DFT results

Within r2SCAN+rVV10, one NO molecule on free-standing graphene with a six-atom hole (one ring) whose 6 rim atoms are replaced by N (in its physisorption well) is found to have a max. atomic displacement (sheet) of 0.04 Å. Within HSE06 (relaxed in HSE06) + transition-state theory with r2SCAN prefactors, amorphous gallium zinc oxide (1:2 Ga:Zn) with one O replaced by Cl (site average) (remark: a learned potential made the glass; not checked against measurements; a lower hop is often missed; one hop doesn't show how mobile it is) is found to have a log10(rate/s⁻¹) of the lowest-barrier Cl hop to a new site, q = +1, T = 100 °C of -11.5, a log10(rate/s⁻¹) of the lowest-barrier Cl hop to a new site, q = +1, T = 250 °C of -4.4 and a log10(rate/s⁻¹) of the lowest-barrier Cl hop to a new site, q = +1, T = 400 °C of -0.4. Within RPBE, the (11-22)[1-100] symmetric tilt grain boundary in hcp Ru (pulled along its normal at 0 K with the lateral lattice held, 44-site bicrystal 4.7 Å across at its narrowest with boundaries 13 Å apart) (remark: not checked against measurements; the boundary gave way in part first, so it may depend much on the loading steps) is found to have a relative ideal tensile strength change compared with the pristine crystal tensioned along the same axis in its primitive cell of -21.1 %. Within DFT-HSE06, a vacancy on the Ga site near the interface of SiO₂ on both polar surfaces of GaN (in GaN, 5.9 Å from interface 1 (GaN (0001), Ga face, against SiO₂), 4 N neighbours) (remark: one site in one model; not converged with the cell's size; an unsure charge correction; this method missed its lab check) is found to have an ET,vert(-2→-3) − EV(GaN) of 2.79 eV, a reorganization energy in the final charge state, q = -2 → -3 of 0.69 eV, an ET,vert(-3→-2) − EV(GaN) of 1.55 eV, a reorganization energy in the final charge state, q = -3 → -2 of 0.54 eV and a configuration coordinate displacement ΔQ for the -2/-3 transition of 1.9 amu^½ Å. The point defect Agᵢ in BN (F4̄3m) (under the most favourable growth conditions for the dopant, Δμ_Ag = 0 eV relative to the elemental phase) was studied in r2SCAN with HSE06 band edges (remark: a lower state may be missing; not converged with the cell's size; the guest may have taken a host atom's site; not checked against measurements), where its energy of formation for net charge +1 with the electron chemical potential at the VBM equals 16.79 eV, its energy of formation for net charge -1 with the electron chemical potential at the VBM equals 23.01 eV and its defect formation energy E^f for a mid-gap Fermi level equals 19.68 eV. Within DFT-r2SCAN, O_i point defect near the interface of a-ZrO₂ on a-SiO₂ (site in a-ZrO₂ at 0.8 Å from interface no. 1, bound to 2 O in the +2 state and to 3 Zr in the -2 state) (remark: one site in one model; a metastable level in HSE06; not converged with the cell's size; its depth differs with its charge; the same calculation in HSE06 missed its lab check) is found to have a trap energy ET − EV for the +2/+1 transition, with respect to the a-ZrO₂ valence band of 0.63 eV. The (Si_Ge + P_Ge) complex in diamond-cubic Ge (Fd3̄m) (at the measured lattice, charge +1, C3v symmetry, atom: the defect's P, with 1 Si and 3 Ge as neighbours) was studied in DFT-r2SCAN, where its ωE (stiffest axis, all other atoms clamped) equals 313 1/cm, its Einstein wavenumber along the intermediate principal axis (all other atoms fixed) equals 304 1/cm and its single-atom vibrational frequency in the softest direction with all other atoms frozen equals 304 1/cm. Within r2SCAN with semicore states, an O atom (bonded to 4 Ga at 1.86 to 2.25 Å) in amorphous Ga2O3 (defect-free, quenched sample 7) (remark: such values missed their lab check; a learned potential made the glass) is found to have a ¹⁷O QCC (C_Q) of -4.20 MHz. Within r2SCAN+rVV10, the ligand transfer F* + Zn(C2H5)2 → C2H5* + ZnF(C2H5), which hands C2H5 to a top Al atom (originally bonded to 5 F) on AlF₃ in amorphous form (cell area 1.39 nm²) (remark: one site of one small amorphous model) is found to have a ZPE correction to the adsorption energy before reaction of 0.02 eV and a ZPE correction to the reaction energy (separated reactants → separated products) of 0.00 eV. Within LAK on r2SCAN geometries, an H on metal at an O vacancy holding two H (charge 0) in amorphous In-Zn-O with In:Zn = 2:1 (remark: such values missed their lab check, which had only other elements; a learned potential made the glass; some sites aren't minima in HSE06; some sites include a lasting rearrangement of the glass) is found to have a mean abs(C_Q) for ²H over 16 sites of 0.058 MHz, a minimum magnitude of the ²H quadrupolar coupling constant C_Q over 16 sites of 0.036 MHz, a maximum magnitude of the ²H quadrupolar coupling constant C_Q over 16 sites of 0.078 MHz, a variability (1 SD) in the magnitude of the ²H QCC (C_Q) across 16 sites of 0.011 MHz, a mean ²H abs(C_Q), 10 sites bonded to 2 In of 0.055 MHz and a mean absolute value of C_Q(H-2) over the 3 sites bonded to 1 In plus 1 Zn of 0.066 MHz. Within r2SCAN (VASP), Ag on Cd's site at the I2 stacking fault on (0001) in CdSe (P63mc) (charge -1) is found to have a Bader charge on Ag at the site closest to the fault plane of 0.3 e, a distance from Ag on the site closest to the fault plane to its nearest Se neighbor of 2.642 Å, an off-site shift Δr(Ag) at the site closest to the fault of 0.02 Å, a Bader charge on Ag in the bulk-like region far from the fault of 0.3 e, a d_min(Ag–Se) far from the fault of 2.644 Å and an off-center displacement of Ag far from the fault of 0.03 Å. A Ga atom (bonded to 4 O at 1.82 to 1.88 Å) (the lower in coupling of 2 such) in amorphous In-Ga-O with In:Ga = 1:2 (defect-free quenched configuration #5) was studied in r2SCAN with semicore states (remark: such values missed their lab check; a learned potential made the glass), where its ⁷¹Ga QCC (C_Q) equals -14.6 MHz. Within PBEsol on r2SCAN geometries, vacancy-mediated Sb diffusion in Ru₂Al₃ (I4/mmm) (Al sublattice, paired with V_Al, rich limits at the elemental references or the onset of spontaneous vacancy formation, other compounds not considered) (remark: the same calculation in r2SCAN missed its lab check; an upper bound; diffusion in real samples may be far faster) is found to have an activation energy for diffusion including vacancy formation in the ruthenium-rich limit of 2.98 eV and an activation energy for diffusion including vacancy formation in the aluminum-rich limit of 4.10 eV. HCHO(ads) → HCO(ads) + H(ads) on Ir(111) at a Cl precoverage of 7.8 nm⁻² (A = 1.03 nm²) was studied in optB88-vdW//rev-vdW-DF2 (remark: the same calculation in rev-vdW-DF2 missed its lab check on clean surfaces' barriers; the layer rearranges into a higher form than its reference, and a lower one may exist; the search may have missed a lower arrangement of the layer; any barrier to entering the layer is left out), where its ETS relative to the gas-phase reactant equals 0.02 eV. gaseous VH(vinyl)3 (name: hydridotrivinylvanadium) was studied in PBE0-D3(BJ)//ωB97X-D3(BJ) (remark: not checked against measurements), where its VIE equals 7.06 eV, its adiabatic IE with rearrangement upon ionization equals 3.93 eV, its EA_v equals 0.65 eV, its adiabatic EA (anion rearranges during geometry optimization) equals 1.98 eV and its vertical detachment energy (VDE) of the structurally rearranged anion equals 2.46 eV. the reaction Ti(CH3CH(CH3)O)4* → Ti(CH3CH(CH3)O)3(CH3C(CH3)O)* + H* on Si-terminated C54-TiSi2(111) precovered with 8.8 Si per nm² (A = 1.82 nm²) was studied in RPBE//rev-vdW-DF2 (remark: the barrier may be too high, as the path starts above the reactants' lowest state; the search may have missed a lower arrangement of the layer; it binds differently on the clean surface), where its ΔETS relative to the clean surface (gas-phase reference for both) equals -0.06 eV.